Calculated properties

[r²SCAN] TaCoNiZn in F-43m: magnetic moment per atom = 0.5 μ_B/atom
[r2SCAN+U] Pu2F5 in Ibam: density of electronic states at ε_F = 1.27 per eV per atom